According to HSE12, IrRh<sub>7</sub> (Fm-3m, cubic) has a density of electronic states g(E) within roughly 0.2 eV on either side of the Fermi level of 0.761 states/eV per atom.
At the PBEsol+D3(BJ) level, C<sub>10</sub>H<sub>12</sub>P<sub>2</sub>O<sub>4</sub> (P-1, triclinic) shows a reciprocal of the direction-averaged inverse hole effective mass of 2.564 m₀.
At the LDA level, La4Al2O (I4/mmm) (on the lattice of La4In2O) shows a calculated bandgap of 0.00 eV.
According to HSE06+D3, C<sub>8</sub>H<sub>4</sub>N<sub>2</sub>Se<sub>2</sub> (P2<sub>1</sub>/c, monoclinic) (under 1.5 GPa) (remark: doubtful: two programs disagree under rVV10) has a unit-cell edge length b of 15.79 angstrom.
According to PBEsol, TiMoMn4 (F-43m) (-0.8% biaxial strain in the (001) plane) has a mean atomic volume of 12.1 Å3/atom.
At the PBEsol level, Ca<sub>2</sub>Al<sub>3</sub>Ga<sub>5</sub> (C222, orthorhombic) shows a density of electronic states g(E) within roughly 0.2 eV on either side of the Fermi level of 0.256 states/eV per atom.
According to r2SCAN+D3(BJ)-ATM, Ba2GaNbO6 (P4/mmm) (-0.8% uniaxial strain along [100]) has an E<sub>strain</sub> of 0.694 meV/atom and a uniaxial stress (tension positive) of -2.126 GPa.
According to HSE06+D3(BJ), SnPt<sub>3</sub>Te<sub>8</sub> (P-3m1, trigonal) ((0001) biaxial strain, ε<sub>∥</sub> = +2%, ε<sub>⊥</sub> = 0) has a calculated bandgap of 0.00 eV.